DFT results

F-terminated amorphous HfO2 (6.7 F nm⁻²), surface O atom (bonded to 3 Hf, and to B of the adsorbate; 2.7 Å below the adsorbate-free surface's top heavy atom) beside intact adsorbed BF3, adsorbate coverage of 0.84 per nm² / HSE06 ΔSCF on r²SCAN+rVV10 geometries (remark: its lab check passed, but had no case like this; one small patch, and a learned potential made the glass; the surface is metastable, as it has a lower form) / binding energy Eb of the oxygen 1s level with respect to the vacuum level of the surface without adsorbates (calibrated to one measured line) 537.26 eV / ΔBE(O 1s) vs. the substrate peak 1.64 eV